Calculated properties

M'-YTaO4 [P2/c], (010) surface plane, t_film = 5.4 Å by PBEsol => mean nearest-neighbor separation 1.942 Å, geometric slab thickness excluding atomic radii 4.522 Å, shortest interatomic distance d_min 1.838 Å
NiFe [P4/nmm], (100) surface plane, t_film = 6.2 Å by PBE => mean nearest-neighbor separation 2.413 Å, geometric slab thickness excluding atomic radii 4.810 Å, shortest interatomic distance d_min 2.392 Å